DFT results

At the PBEsol level, Ba2EuSb2 [No. 164] shows a density of 5.584 g/cc, an average nearest-neighbor distance ⟨d_NN⟩ of 3.397 Å, an a-axis length of 5.642 Å, a unit cell dimension c of 7.229 Å and a mean distance between the europium site and the 12 closest atoms of 3.745 Å. At the HSE06 level, Sr3ZnO4 [No. 38] shows a density of 4.160 g/cc and a b lattice parameter of 9.384 Å.